r2SCAN+rVV10 gives amorphous aluminum hafnium oxynitride (Hf/(Al+Hf) = 0.27, N/(N+O) = 0.47) (remark: a learned potential made the glass) a density of 5.440 g cm⁻³, a Young's modulus E of 171 GPa, a mean cation coordination number of 4.65, a mean nearest-neighbour bond distance of 1.947 Å and a formation energy per atom of -2.39 eV per atom.